- ZnTe (space group F-43m), P substituting for Zn, 1 in 16: r2SCAN+rVV10 M_tot per cell 1 Bohr magnetons, maximum local spin moment 0.423 Bohr magnetons
- (0 1 0) InHg2CuSe4 surface (space group Cm, No. 8), 8.4 Å slab: PBEsol+D3 calculated smallest valence-to-conduction band gap at the same k-point 0.728 eV
- IrTaO4 (space group C2/m, No. 12): HISS+SOC calculated band-gap energy 3.88 eV
- (1 1 0) SrSiAs2 surface (space group I-42d, No. 122), 12.6 Å slab: HSE06 hybrid DFT calculated band-gap energy 1.61 eV
- PtLaSb (space group P63mc, No. 186), neutral antimony-site vacancy (V_Sb), calculated in a cell of 24 atoms: HSEsol N(E) within ~0.4 eV of E_F 0.211 states/eV per atom
- Pb2CdSeTe2 (space group Imm2), (010) surface, 6.2 Å film: DFT (PBEsol) surface formation energy 0.15 J/m2
- α-quartz GeO2: HSE06 hybrid DFT (remark: doubtful: two programs disagree under PBEsol) mean nearest-neighbour (NN) spacing 1.736 angstrom, mean bond length at the O site for 2-fold coordination 1.739 angstrom
- AlFe8Nb2Ta (space group P3m1, No. 156), neutral niobium-site vacancy (V_Nb) (next to 3 Al, 12 Fe and 1 Ta), 36-atom cell, chemical potentials of the pure elements: PET-OMat-S (machine-learned potential) formation energy E_f 3.18 eV
- (1 0 0) MoP2 surface (space group Cmc21, No. 36), 7.8 Å slab: DFT (PBEsol) N(E) within ~0.2 eV of E_F 0.752 states/eV per atom
- ZnCd3Se2Te2 (space group Pm, No. 6), copper atom occupying a cadmium lattice site (Cu_Cd) (site 2 of 3), 1 in every 12 substituted: DFT (PBEsol) substitution energy 1.44 eV
- SnAu2Ba (space group P63/mmc, No. 194), germanium atom occupying a tin lattice site (Ge_Sn), 1 in every 8 substituted: BEEF-vdW (remark: doubtful: it includes the strain energy of another functional's geometry) substitution energy 0.44 eV
- Cr2W, (001) surface slab, thickness: approx. 13 Å: WC (remark: doubtful) magnetic moment per atom 0.46 μB per atom